First-principles data

When hexagonal YNiSi in P6̄m2 is calculated with HSE, the density of electronic states g(E) within roughly 0.2 eV on either side of the Fermi level is 0.549 states/eV per atom and the average electron speed at the Fermi level is 5.193 10⁵ m/s.
We ran vdW-DF2 on tetragonal NbF₄ in I4/mmm (-1% uniaxial strain along [100]) and found that its density of electronic states g(E) within roughly 0.2 eV on either side of the Fermi level is 0.627 states/eV per atom, its strain energy is 1.503 meV atom⁻¹ and its uniaxial stress σ (positive in tension) is -2.639 GPa.
We ran r2SCAN+SOC on orthorhombic ordered Ba₀.₅Sr₀.₅Ir₂Ge₂ in Cmmm (on the lattice of SrCaIr4Ge4) and found that its density of electronic states g(E) within roughly 0.2 eV on either side of the Fermi level is 0.260 states/eV per atom.
We ran r²SCAN on orthorhombic Cu₂HgGeSe₂Te₂ in Fmm2 (+1.6% biaxial strain in the (010) plane, other dimensions held) and found that its density of electronic states g(E) within roughly 0.2 eV on either side of the Fermi level is 0.097 states/eV per atom, its strain energy is 5.137 meV atom⁻¹ and its mean in-plane stress σ∥ (positive = tensile) is 1.902 GPa.